Calculated properties

Within r²SCAN, cubic ordered Ga₀.₇₅Al₀.₂₅P in P-43m, cubic (remark: signs depend on the cell's orientation) is found to have a Pockels coefficient (r41) of -1.27 pm/V.
Negative charge carriers (e⁻) in monoclinic BaAsS₂ in P2₁/c, monoclinic was studied in r2SCAN with spin–orbit coupling, where its Seebeck coefficient at 300 K (doping 1e+18 per cm³) equals -540 μV/K, its Seebeck coefficient at 300 K (doping 1e+19 per cm³) equals -344 μV/K, its Seebeck coefficient at 300 K (doping 1e+20 per cm³) equals -158 μV/K and its Seebeck coefficient at 300 K (doping 1e+21 per cm³) equals -32 μV/K.
tetragonal Ba₂Sr₂P₂O in I4/mmm, tetragonal was studied in r2SCAN+rVV10, where its mean on site force constant (Ba) equals 54 N/m, its mean on site force constant (Sr) equals 102 N/m, its mean on site force constant (P) equals 59 N/m and its mean on site force constant (O) equals 107 N/m.
orthorhombic Pr₃NiGa₁₀ in Pmmm, orthorhombic was studied in r²SCAN, where its plasma energy (a) equals 4.1 eV, its plasma energy (b) equals 4.1 eV and its plasma energy (c) equals 2.1 eV.
Within HSE06 with spin–orbit coupling, holes in BaMgBiF in P4/nmm is found to have a Seebeck coefficient at 600 K (doping 1e+18 per cm³) of 521 μV/K, a Seebeck coefficient at 600 K (doping 1e+19 per cm³) of 324 μV/K, a Seebeck coefficient at 600 K (doping 1e+20 per cm³) of 139 μV/K and a Seebeck coefficient at 600 K (doping 1e+21 per cm³) of 68 μV/K.
Within r²SCAN, orthorhombic Ag₂GeS₃ in Imm2, orthorhombic (remark: without LO-TO splitting) is found to have a highest zone-center phonon of 418 cm-1.
Within HSE06 with spin–orbit coupling, negative charge carriers (e⁻) in monoclinic CaAlSiN₃ in P2₁, monoclinic is found to have a Seebeck coefficient at 300 K (doping 1e+18 per cm³) of -515 μV/K, a Seebeck coefficient at 300 K (doping 1e+19 per cm³) of -319 μV/K, a Seebeck coefficient at 300 K (doping 1e+20 per cm³) of -138 μV/K and a Seebeck coefficient at 300 K (doping 1e+21 per cm³) of -33 μV/K.
Within r2SCAN+U, trigonal YCrTeO₆ in P-31c, trigonal (temp. 600 K) is found to have a median free path (heat carriers) of 23 nm, a median speed (heat carriers) of 3.3 km/s and a median lifetime (heat carriers) of 6.2 ps.
Within r2SCAN+rVV10, Tl2TiTeO6 in R3 is found to have a formation energy of -1.76 eV/atom.
hexagonal KSnAs in P6₃mc, hexagonal was studied in r2SCAN+rVV10, where its energy above hull equals 0.0 meV/atom, its cohesive energy equals 2.99 eV/atom, its density equals 4.16 g/cm³ and its formation energy with spin-orbit coupling equals -0.503 eV/atom.
Within HSE06 with spin–orbit coupling, negative charge carriers (e⁻) in tetragonal Ag₂Cu₂TiS₄ in I-42m, tetragonal is found to have a Seebeck coefficient at 600 K (doping 1e+18 per cm³) of -724 μV/K, a Seebeck coefficient at 600 K (doping 1e+19 per cm³) of -526 μV/K, a Seebeck coefficient at 600 K (doping 1e+20 per cm³) of -331 μV/K and a Seebeck coefficient at 600 K (doping 1e+21 per cm³) of -156 μV/K.
Within r²SCAN, orthorhombic PN₂H in P2₁2₁2₁, orthorhombic is found to have a strongest infrared line of 1173 cm-1, a strongest infrared line's intensity of 1033 km/mol, a total infrared intensity of 4413 km/mol and a highest polar longitudinal frequency of 3444 cm-1.